Computed values

crystal & symmetry & case & functional & result \\
\hline
orthorhombic Ni$_{5}$Rh$_{3}$Ag & Fmm2 & - & DFT (PBEsol) & formation energy 0.15 eV per atom \\
BaBiO3 & P-1 & Se substituting for Bi (site 2 of 2), 1 in 6 & DFT-LDA & density of states within about 0.4 eV of the Fermi level 0.107 states/eV per atom \\